isolated neutral Ga–Sb atom pair, lowest electronic state found, spin-unrestricted by scalar-relativistic LDA (remark: unlike r2SCAN's) => number of unpaired electrons (nα − nβ) at r = 0.4 Å 2
isolated neutral Mg–Se atom pair, lowest electronic state found, spin-unrestricted by scalar-relativistic Hartree-Fock (remark: unlike r2SCAN's) => number of unpaired electrons (nα − nβ) at r = 2.2 Å 2
isolated neutral Ni–Hf atom pair, lowest electronic state found, spin-unrestricted by scalar-relativistic LDA (remark: unlike r2SCAN's) => number of unpaired electrons (nα − nβ) at r = 1.6 Å 0.00, number of unpaired electrons (nα − nβ) at r = 1.8 Å 0.00
isolated neutral O–Ta atom pair, lowest electronic state found, spin-unrestricted by scalar-relativistic ωB97M-V (remark: unlike r2SCAN's) => number of unpaired electrons (nα − nβ) at r = 0.8 Å 3
isolated neutral Y–Pt atom pair, lowest electronic state found, spin-unrestricted by scalar-relativistic LDA (remark: unlike r2SCAN's) => number of unpaired electrons (nα − nβ) at r = 0.8 Å 1
isolated neutral Ga–Os atom pair, lowest electronic state found, spin-unrestricted by scalar-relativistic Hartree-Fock (remark: unlike r2SCAN's) => number of unpaired electrons (nα − nβ) at r = 1.3 Å 3
isolated neutral Ca–Rh atom pair, lowest electronic state found, spin-unrestricted by scalar-relativistic r2SCAN => number of unpaired electrons (nα − nβ) at r = 0.25 Å 1, number of unpaired electrons (nα − nβ) at r = 0.3 Å 1, number of unpaired electrons (nα − nβ) at r = 0.35 Å 3, number of unpaired electrons (nα − nβ) at r = 0.4 Å 3, number of unpaired electrons (nα − nβ) at r = 0.45 Å 1, number of unpaired electrons (nα − nβ) at r = 0.5 Å 1
isolated neutral V–Co atom pair, lowest electronic state found, spin-unrestricted by scalar-relativistic Hartree-Fock (remark: unlike r2SCAN's) => number of unpaired electrons (nα − nβ) at r = 1.1 Å 0.00, number of unpaired electrons (nα − nβ) at r = 1.8 Å 0.00
isolated neutral Cr–La atom pair, lowest electronic state found, spin-unrestricted by scalar-relativistic MP2 (remark: unlike r2SCAN's) => number of unpaired electrons (nα − nβ) at r = 0.4 Å 3, number of unpaired electrons (nα − nβ) at r = 1.8 Å 1
isolated neutral Rh–Te atom pair, lowest electronic state found, spin-unrestricted by scalar-relativistic r2SCAN => number of unpaired electrons (nα − nβ) at r = 0.35 Å 3, number of unpaired electrons (nα − nβ) at r = 0.4 Å 3, number of unpaired electrons (nα − nβ) at r = 0.45 Å 1, number of unpaired electrons (nα − nβ) at r = 0.6 Å 1, number of unpaired electrons (nα − nβ) at r = 0.8 Å 1, number of unpaired electrons (nα − nβ) at r = 0.9 Å 1
isolated neutral He–Br atom pair, lowest electronic state found, spin-unrestricted by scalar-relativistic r2SCAN => number of unpaired electrons (nα − nβ) at r = 0.07 Å 1, number of unpaired electrons (nα − nβ) at r = 0.1 Å 1, number of unpaired electrons (nα − nβ) at r = 0.125 Å 1, number of unpaired electrons (nα − nβ) at r = 0.15 Å 1, number of unpaired electrons (nα − nβ) at r = 0.2 Å 1, number of unpaired electrons (nα − nβ) at r = 0.25 Å 1
isolated neutral Ne–Pt atom pair, lowest electronic state found, spin-unrestricted by scalar-relativistic r2SCAN (remark: spin-contaminated, so the true ground state's may differ) => number of unpaired electrons (nα − nβ) at r = 0.7 Å 0.00, number of unpaired electrons (nα − nβ) at r = 0.8 Å 0.00